Computed values

compound, symmetry, system, method, remark, specific surface energy [J/m2]
Au6GeBi2, #164, "(0001) facet, 12.3 Å film", DFT (PBEsol), -, 0.74
BaCaCdAs2, Cmc21, "(110) surface, 8.6 Å film", HISS, doubtful: it includes the strain energy of another functional's geometry, 0.86